Calculated properties

Formula, Symmetry, System, Theory, Remark, Result
tungsten disulphide (WS2), -, "struck W lattice atom, 2H, bonded to 6 S, 150-atom periodic cell, 0 K, lattice optimised with r2SCAN+rVV10, four-index PKA direction [1 -0.71 -0.29 -0.73], 24° from the closest bond, path 1.0 Å from the S atom lying 2.2 Å ahead, ER = 18.8 eV (single run)", HSE06 on r2SCAN geometries, not checked against measurements, "highest potential energy of any trajectory frame, referenced to the ideal crystal 16.87 eV"
disilicon dinitride oxide (Si2N2O), -, "struck N lattice atom, sinoite structure with c < b < a, coordination 3 Si, 200-atom supercell at 0 K, recoil ≈3° away from [001], 63° from the nearest bond vector, path missing the N atom 4.8 Å ahead by 0.2 Å, one trajectory with a 61.6 eV recoil", r2SCAN molecular dynamics, -, potential energy relative to the perfect crystal at 25.85 fs 26.94 eV; potential energy relative to the perfect crystal at 39.23 fs 36.99 eV; potential energy relative to the perfect crystal at 57.89 fs 44.59 eV; potential energy relative to the perfect crystal at 87.37 fs 43.95 eV; potential energy relative to the perfect crystal at 129.7 fs 40.62 eV; potential energy relative to the perfect crystal at 195.41 fs 36.90 eV
InGaAs2, -, "recoiling Ga atom, CuAu-ordered zinc blende structure, bonded to 4 As, 144-atom cell at 0 K, kicked about 3° off [100], 51° from pointing at a bonded neighbour, on a line that passes 1.9 Å from the As atom 4.5 Å ahead, one trajectory after a recoil of 17.2 eV", RPBE on r2SCAN geometries, not checked against measurements, "highest potential energy of any trajectory frame, referenced to the ideal crystal 13.01 eV"
BN, -, "recoiling N atom, hexagonal BN structure, bonded to 3 B, 192-atom cell at 0 K, at r2SCAN+rVV10's lattice, kicked along [0 -1 1 0.32], 63° from pointing at a bonded neighbour, on a line that passes 1.2 Å from the B atom 2.6 Å ahead, one trajectory after a recoil of 24.8 eV", r2SCAN, not checked against measurements, "highest potential energy of any trajectory frame, referenced to the ideal crystal 20.18 eV"
indium(III) phosphide (InP), "F-43m, cubic", "struck In lattice atom, primary knock-on atom with 4 bonds to P, given 17.2 eV of kinetic energy along [-1 -0.72 0.65], 11° from head-on with a bonded neighbor, aimed 0.5 Å wide of the P atom 2.5 Å ahead, one 144-atom simulation at 0 K", r2SCAN molecular dynamics, -, potential energy relative to the perfect crystal at 7.21 fs 0.91 eV; potential energy relative to the perfect crystal at 11.57 fs 2.58 eV; potential energy relative to the perfect crystal at 16.29 fs 4.46 eV; potential energy relative to the perfect crystal at 23.48 fs 4.30 eV; potential energy relative to the perfect crystal at 33.38 fs 4.09 eV; potential energy relative to the perfect crystal at 50.12 fs 7.30 eV